Calculated properties

Compound & Space group & Theory & Result \\
\hline
tetragonal CoCaP & No. 129 & r²SCAN+rVV10 & maximum ρλ over the transport axes 36.5 ×10⁻¹⁶ Ω m²; degree of spin polarization of the current 22 % \\
trigonal NbTa4Zr & No. 164 & r2SCAN meta-GGA & ε_2^inter(3 eV) 15; ε_2^inter(5 eV) 19 \\
KTaO3 & Pm-3m & r2SCAN meta-GGA & EFG tensor eigenvalue V_zz for K 0.00 ×10²¹ V/m²; EFG tensor eigenvalue V_zz for Ta 0.00 ×10²¹ V/m²; EFG tensor eigenvalue V_zz for O 2.53 ×10²¹ V/m²; EFG asymmetry parameter η at the O site 0.00; size of the O NMR quadrupolar coupling C_Q 1.56 MHz; highest-frequency O NQR line 0.469 MHz \\
monoclinic Ta3Zr2Si4 & No. 14 & r2SCAN meta-GGA & ε_2^inter(0.5 eV) 67; ε_2^inter(0.75 eV) 49; ε_2^inter(1 eV) 39; ε_2^inter(1.25 eV) 32; ε_2^inter(1.5 eV) 26; ε_2^inter(2 eV) 19 \\